DFT results

Crystal & Symmetry & Case & Functional & Result \\
\hline
MgZr3N & Pmmm & at 8 GPa & r²SCAN & maximum distance from Zr to its first-shell neighbors 2.224 Å; volume change -6.660 % \\
ZrTi2SnS8 & P2/m & -0.75% biaxial strain in the (001) plane & r2SCAN+D3(BJ) & maximum distance from Zr to its first-shell neighbors 2.570 Å; ε_⊥ (normal to the (001) plane) 0.392 % \\
Rb2ZrClI3Br2 & Cm & +3% uniaxial strain along [001] & r²SCAN & maximum distance from Zr to its first-shell neighbors 2.897 Å; strain averaged over the two transverse directions -0.729 % \\
CuRuZr4 & Cmmm & - & r²SCAN & maximum distance from Zr to its first-shell neighbors 3.292 Å \\
Ba2Li2S5Zr & C2/m & (001)-plane biaxial strain: +0.5% & r²SCAN & maximum distance from Zr to its first-shell neighbors 2.670 Å; ε_⊥ (normal to the (001) plane) -0.470 % \\
SeSiZr3 & Cmcm & (001)-plane biaxial strain: +2.4% & r²SCAN & maximum distance from Zr to its first-shell neighbors 2.822 Å; ε_⊥ (normal to the (001) plane) -2.284 % \\
O6Ti2Zr & Cm & at 7.5 gigapascals & r²SCAN & maximum distance from Zr to its first-shell neighbors 2.317 Å; volume change -3.861 % \\